DFT results

Within HSE06 ΔSCF on r2SCAN geometries, the nitrogen–hydrogen complex (N(O)–H(i)) in corundum (Al2O3) (charge 0, atom: Al with 5 O at 1.85 to 2.02 Å and 1 N at 1.88 Å, 1.9 Å from the defect) (remark: such values missed their lab check, which had only other elements) is found to have an Al 2p core-level shift relative to the perfect crystal of -0.40 eV.